Simulation summary

Co substituting for Al at the coincidence interface of RuAl(110) with Ti-terminated TiN(111), substituting for Al 1.3 Å from the interface plane, one solute atom per 1.64 nm², matched at 13:21 surface cells, rotated by 11.3°, TiN strained by 1.7% and -1.2%
functional: r2SCAN meta-GGA
remark: not checked against measurements; an idealized interface, with no sites tried inside the TiN
impurity segregation energy with respect to a substitutional lattice site in bulk RuAl (negative if bound): -0.24 eV

the reaction CH2CHCH2* → CH2CHCH* + H* on Ni-terminated δ-Ni2Si(100) (axes b < a < c)
functional: r2SCAN+rVV10//rev-vdW-DF2
remark: not checked against measurements
reaction energy for separately adsorbed reactants and products: 0.54 eV

loss of NH₂ from gas-phase CrO₂Cl(NH₂)⁺ to form CrO₂Cl⁺
functional: ωB97M-V//ωB97X-D3(BJ)
remark: not checked against measurements; the double hybrid and the other functionals disagree
dissociation energy D_0: 3.19 eV

the reaction SiCH3* + H* → CH4* + Si* on Si-terminated CoSi2(111)
functional: optB88-vdW//rev-vdW-DF2
remark: the same calculation in rev-vdW-DF2 missed its lab check
activation energy E_a (reference: reactants adsorbed separately): 2.41 eV

(111) face of TiN with a full O adlayer, one-third H-capped, occupying the positions of the missing next N layer, surface O atom (bonded to 3 Ti; 0.1 Å below the surface's top heavy atom; one of 8 alike)
functional: r2SCAN ΔSCF on r2SCAN+rVV10 geometries
remark: its lab check passed, but had no case like this; an idealized termination
BE(O 1s) relative to the Fermi edge with single-line experimental calibration: 530.14 eV

amorphous indium gallium zinc oxide with an atomic ratio of In:Ga:Zn = 1:1:2, Zn atom (bonded to 4 O; to 5 O without the defect; 2.99 Å from the defect) at interstitial H (charge -1; as H on metal; nearest metals In at 1.8 Å, In at 2.0 Å, In at 2.9 Å, Zn at 3.0 Å and Zn at 3.0 Å)
functional: r2SCAN meta-GGA
remark: not checked against measurements; a learned potential made the glass; usually not the lowest form at this charge; includes a lasting rearrangement of the glass; without the cell's charged background, about 0.2 eV higher per unit of positive charge; with the core hole its sign may differ
Zn 1s binding energy shift without final-state effects, relative to the Zn average in the defect-free film: -0.16 eV
Zn 1s binding energy shift in the initial-state approximation, relative to the same atom without the defect: 0.02 eV

bare Mo(110) slab, reaction C4H10O3P* + H2O → BuPO3H2 + OH* at a full inhibitor layer of butylphosphonic acid (bound by BuPO3H2 → PC4H10O3* + ½ H2; 5.9 per nm²), surface cell area 1.54 nm²
functional: optB88-vdW//r2SCAN+rVV10
remark: r2SCAN+rVV10 missed its lab check on layers' densities and losses; a higher saddle may lie on the way; includes a rearrangement of the surface; other bonds change too
reaction barrier from the adsorbed state: 0.78 eV

monoclinic (P21/c) HfO2 with Gd on 6.25% of the cation sites, Ce on 3.12% of the cation sites and compensating vacancies on 1.56% of the O sites, stress-free, one quasi-random Hf29Gd2CeO63 cell
functional: r2SCAN meta-GGA
ε_r^S (static, mean): 18.5
smallest principal component of the clamped static dielectric tensor: 15.7
ε_2^S (static, ε_1^S ≤ ε_2^S ≤ ε_3^S, principal values): 19.3
highest principal component of the static clamped-strain permittivity: 20.6

amorphous WO₃ with 4.1 × 10¹⁴ OH/cm² (model of W native oxide), reaction Ru(dmpd)2 → C14H21Ru* + H* (by C-H scission; Ru(dmpd)2 = bis(2,4-dimethylpentadienyl)ruthenium), surface cell area 1.46 nm²
functional: r2SCAN+rVV10
remark: this method missed its lab check on barriers; a higher saddle may lie on the way; an unconfirmed saddle; one patch of a glass that a learned potential made
reaction barrier from the adsorbed state: 2.02 eV
transition-state energy relative to the separated reactants: 0.81 eV

aqueous [Hg(C3H4N2)(OH)(H2O)]⁺, T-shaped, singlet, ligand bound by 1 ring N, protonated at ring N; ligand, in any protonation state: imidazole
functional: ωB97M-V/SMD//B3LYP-D4 with no outer waters
partial charge on Hg from IAO population analysis: 1.34 e
intrinsic atomic orbital charge on the imidazole ligand: 0.28 e
hydroxide ligand IAO charge: -0.65 e
IAO charge on the water ligand: 0.02 e
q_IAO(most positive H): 0.420 e

polar orthorhombic (Pca21) HfO2 with Y on 3.12% of the cation sites and F on 1.56% of the anion sites, stress-free, one quasi-random Hf31YO63F cell, uniform polarization reversal through the tetragonal structure
functional: DFT-LDA
remark: not checked against measurements
ferroelectric switching barrier: 75.3 meV per formula unit
energy of the switched state referenced to the as-built state, dopants staying on the same sites: 3.2 meV per formula unit
P_s along c (ΔP/2): 54.9 μC/cm2

porous organosilicate glass (SiCOH) with two methyl groups to three Si (modelled as Si27C18O45H54), reaction Si-CH3 + H2 → Si-H + CH4 of one molecule with one Si-CH3 bond, at one 1.83 Å bond picked for a low product, with the attacked Si bonded to 3 O and 1 C, and the leaving C to 3 H and 1 Si at angles of 110°, 110° and 111° to the bond
functional: r2SCAN+rVV10
remark: barely checked against measurements; the glass is a bond-switching model; other bonds change too; probably about 0.2 eV too low, to judge by coupled cluster on molecules
transition-state energy relative to the gas-phase molecule and pristine glass: 2.96 eV
activation energy relative to the molecule's lowest-energy state next to the bond: 2.68 eV

hydroxylated m-ZrO₂(1̄11) with 4.5 bridging OH/nm², reaction O-H* + MoCl5 → O-MoCl4* + HCl at a full inhibitor layer of trimethoxy(propyl)silane (bound by Si(nPr)(OMe)3 + H* → SiC5H13O2* + CH4O; 2.3 per nm²), surface cell area 1.33 nm²
functional: optB88-vdW//r2SCAN+rVV10
remark: not checked against measurements; a higher saddle may lie on the way; from a constrained structure, not a true saddle
transition-state energy relative to the separated reactants: 2.29 eV
reaction barrier from the adsorbed state: 2.85 eV
TS energy on the inhibited surface relative to that on the uninhibited surface, each at its best site: 4.17 eV

HBr on Si-terminated C54-TiSi₂(111)
functional: r2SCAN+rVV10//rev-vdW-DF2
remark: the same calculation in rev-vdW-DF2 missed its lab check
E_ads (negative if bound): -0.26 eV

the gas-phase dissociation InCl2(Me-amd)⁻ → InCl(Me-amd) + Cl⁻, Me-amd: N,N'-dimethylacetamidinato
functional: ωB97M-V//ωB97X-D3(BJ)
remark: not checked against measurements
dissociation energy D_0: 1.56 eV

α-cristobalite SiO₂(101) with 4.9 Q³ silanols/nm², N atom (in a molecule with no bond to the surface; bonded to H and 2 C; donating an H bond to O) of intact adsorbed pyrrole, coverage = 0.61/nm2
functional: HSE06 ΔSCF on r2SCAN+rVV10 geometries
remark: its lab check passed, but had no case like this
N 1s XPS peak position on a binding-energy scale zeroed at the adsorbate-free surface's vacuum level and calibrated with one measured line: 405.74 eV

electron-induced heterolytic cleavage SiH₃F → SiH₂F⁺ + H⁻ in the gas phase
functional: CCSD(T)//ωB97X-D3(BJ)
remark: not checked against measurements
reaction threshold energy from thermochemistry at 0 K: 11.33 eV

L12 Al₃Sc Σ5 (210)[001] STGB containing Sc substituted for Al, solute coverage 2.68 atoms/nm²
functional: LAK + Landauer transport
remark: the same calculation in r2SCAN missed its lab check on pure metals' clean boundaries; may not be converged
ΔRA relative to the clean boundary: 0.55 fΩ m²
Sharvin-corrected specific resistance: 2.11 fΩ m²
electron reflection coefficient R (mean): 54.8 %
Landauer conductance divided by cross-sectional area: 0.2598 ×10¹⁵ S/m²

gas-phase reaction Ta(CH3O)5 → Ta(CH3O)3(HCHO) + CH3OH
functional: transition-state theory on ωB97M(2)//PBE0-D3(BJ) with Lindemann falloff
remark: the same calculation in ωB97M-V missed its lab check on main-group rates
log10 of the rate coefficient in s⁻¹ at 300 °C with N₂ as bath gas at 100 Pa: -5.0

3C-SiC in F-43m, Sn on Si's site, with the pure elements as reservoirs
functional: HSE06 hybrid DFT
remark: not checked against measurements
ΔH_f (E_F = E_VBM + E_g/2): 3.00 eV
most stable charge state with the Fermi level at midgap: 0.00 e
formation energy in the 0 charge state with the Fermi level at the valence band maximum: 3.00 eV

gaseous Fe(CO)4(NH3)
functional: PBE0-D3(BJ)
shortest center-to-ligand Fe-C distance: 1.755 Å
d_max(Fe-C), center to ligand: 1.786 Å
Fe-N bond length (central atom to ligand): 2.068 Å
intrinsic atomic orbital charge on the central Fe: 0.54 e
Bader partial charge on the Fe centre: 0.77 e

gas-phase ion-pair formation e⁻ + Zr(allyl)Cl3 → Zr(allyl)Cl2⁺ + Cl⁻ + e⁻
functional: ωB97M-V//ωB97X-D3(BJ)
remark: not checked against measurements
reaction threshold energy from thermochemistry at 0 K: 7.72 eV

NbC in Fm-3m, Co migration by the vacancy mechanism, on Nb's site, paired with a vacancy of Nb
functional: PBEsol on r2SCAN geometries
remark: not checked against measurements; the ideal crystal is unstable in this method; a lower path may be missing; activation energies built on it missed their lab check
activation energy for migration in three dimensions: 3.85 eV
E_saddle,max (solute hops) − E_min (solute–vacancy pair): 1.10 eV

an isolated pair of neutral C and Ba atoms, lowest electronic state found, classical scattering by the repulsive part of the potential, by centre-of-mass energy
functional: scalar-relativistic MP2
remark: not checked against measurements
cross section for momentum transfer at an energy of 100 eV: 3.04 Å²
cross section for momentum transfer at an energy of 300 eV: 1.74 Å²
cross section for momentum transfer at an energy of 1000 eV: 0.810 Å²
cross section for momentum transfer at an energy of 3000 eV: 0.353 Å²

gadolinium and fluorine co-doped monoclinic ZrO₂ (P21/c) with cation-site and anion-site dopant fractions of 3.12% and 1.56% respectively, no applied stress, one SQS realization with cell contents Zr₃₁GdO₆₃F
functional: r2SCAN+rVV10
effective coordination number around Gd: 6.9
mean bond length of gadolinium atoms: 2.273 Å
effective coordination number around Zr: 6.7
mean bond length of zirconium atoms: 2.143 Å
effective coordination number around O: 3.4
mean bond length of oxygen atoms: 2.146 Å

a shorted capacitor of tetragonal (P42/nmc) Hf0.5Zr0.5O2 (100) between W(110) electrodes, 8 cation planes thick, ordered alloy, clamped to the polar phase's lattice, pseudocubic indices, fourfold axis in the plane along the polar phase's long axis, bcc W strained to fit the film, abrupt single-domain model
functional: LDA on r2SCAN+rVV10 geometries
remark: the same calculation in HSE06 missed its lab check
Φ_Bn averaged over both interfaces: 0.86 eV
average p-type Schottky barrier height of the two interfaces: 3.34 eV

CuAl2 in I4/mcm, off-center S on Al's site
functional: r2SCAN meta-GGA
remark: not checked against measurements
ΔE_f relative to the most stable S site (Cu-rich limit set by E_f = 0 for a native defect): 0.00 eV
ΔE_f relative to the most stable S site (Al-rich limit set by E_f = 0 for a native defect): 0.17 eV
E_f − E_f,min for S sites at mid-range chemical potentials: 0.00 eV

adsorbed CH₃CNC on Ru(0001)
functional: optB88-vdW//rev-vdW-DF2
remark: the same calculation in rev-vdW-DF2 missed its lab check
reaction energy to form it from the gases CH₄, NH₃ and H₂: 3.44 eV

Ta(110) whose terrace holds 0.8 F atoms per nm², etch step *TaOF2 + *F → TaOF3(g) (the Ta is an adatom, and takes F from the terrace), 1.23 nm² supercell
functional: r2SCAN+rVV10
remark: its electronic state is in doubt
ZPVE correction to the reaction barrier: 0.00 eV

In3AlAs4 in P-43m, Y on Al's site, an ordered alloy
functional: r2SCAN+rVV10 with HSE06 band edges
only stable charge state q: 0.00 e

amorphous indium gallium zinc oxide with an atomic ratio of In:Ga:Zn = 5:1:6, In atom (bonded to 5 O and 1 H; to 6 O without the defect; 1.89 Å from the defect) at an O vacancy holding one H (charge +1; as H on metal; the missing O was bonded to 1 In, 1 Ga and 2 Zn; nearest metals Zn at 1.9 Å, In at 2.0 Å, Ga at 2.9 Å, Zn at 3.5 Å and Zn at 3.6 Å)
functional: r2SCAN meta-GGA
remark: not checked against measurements; a learned potential made the glass; includes a lasting rearrangement of the glass; without the cell's charged background, about 0.2 eV higher per unit of positive charge; with the core hole its sign may differ
In 1s binding energy shift without final-state effects, relative to the In average in the defect-free film: 0.42 eV
In 1s binding energy shift in the initial-state approximation, relative to the same atom without the defect: 0.50 eV

reaction cyclo[CH2CH2CH2CH2CH2CH]* → cyclo[CH2CH2CH2CH2CHCH]* + H* on Al-terminated γ-TiAl(110)
functional: optB88-vdW//rev-vdW-DF2
remark: the same calculation in rev-vdW-DF2 missed its lab check
activation energy (E_a) relative to the adsorbed reactant state: 1.09 eV